Simulation summary

formula, space group, functional, remark, result
hexagonal CoSn8 intermetallic, "P-62m, #189", GGA-PBEsol, without LO-TO splitting, highest zone-center phonon 187 cm-1
hexagonal Mg2Co3Ga intermetallic, "P63/mmc, #194", PET-OMat-S (machine-learned potential), -, lowest optical phonon at the zone centre (negative if imaginary) 100.7 cm⁻¹